Simulation summary

PtNi2Al3 in #42, +2.4% uniaxial strain along [100] by DFT-r2SCAN => maximum distance from Al to its first-shell neighbors 2.468 Å, mean ε_trans -0.598 %